First-principles data

Within HSE06 + spin-orbit coupling, the GaP0.125As0.875/Ga0.8125Al0.1875As heterojunction, strained to GaAs (001) is found to have a conduction band offset of the second layer with respect to the first layer of 0.0571 eV, a valence band offset of the first layer with respect to the second layer of 0.0760 eV, a calculated E_g(first layer) of 1.40 eV and a calculated E_g(second layer) of 1.53 eV.
the ZnSe/ZnS heterojunction, strained to ZnS0.5Se0.5 (110) was studied in HSE06 + spin-orbit coupling, where its conduction band offset of the second layer with respect to the first layer equals -0.0290 eV, its valence band offset of the first layer with respect to the second layer equals 0.749 eV, its calculated E_g(first layer) equals 2.33 eV and its calculated E_g(second layer) equals 3.05 eV.
Within a dielectric-dependent hybrid + spin-orbit coupling, the LaScO3/LaY0.75In0.25O3 heterojunction, strained to LaInO3 (001) (remark: this method failed a lab check: barrier for electrons) is found to have a conduction band offset of the second layer with respect to the first layer of 0.197 eV.
the LaScO3/KNbO3 heterojunction, strained to GdScO3 (001) was studied in a dielectric-dependent hybrid + spin-orbit coupling (remark: this method failed a lab check: barrier for electrons), where its conduction band offset of the second layer with respect to the first layer equals -3.27 eV.